Simulation summary

According to r2SCAN molecular dynamics, the recoil ejection of GeH from the surface of Si₀.₅Ge₀.₅(100)-2×1 passivated with one hydrogen atom per dimer atom (kick 50° from the outward normal at a random open azimuth to the group GeH as a whole, which has 2 Ge-Ge and 1 Ge-Si bonds to the surface and whose Ge lies 1.45 Å below the highest atom, 1.22 nm² cell at 0 K, one trajectory after a recoil of 9.039 eV) has a net spin moment inside the atomic spheres of the GeH at 205.89 fs of 0.34 Bohr magnetons, a net spin moment inside the atomic spheres of the GeH at 269.44 fs of 0.37 Bohr magnetons and a net spin moment inside the atomic spheres of the GeH at 344.25 fs of 0.38 Bohr magnetons.